DFT results

Calculations on the (100) surface of CeCu2Ge2 (I4/mmm) (4.2 Å film) with PBEsol yield a magnetic moment of 0.17 μB/atom.